Computed values

Formula	Space group	Functional	Remark	Highest optical phonon frequency at Γ [cm⁻¹]
In₇AlAs₈	F-43m, #216	r²SCAN+rVV10	without LO-TO splitting	322
ScAl9N10	P3m1	r2SCAN	without LO-TO splitting	904